The (100) face of triclinic lithium scandium zirconium oxide (LiScZr11O23) (space group P1) was studied in r2SCAN (remark: may be polar), where its specific surface energy equals 1.27 J m⁻².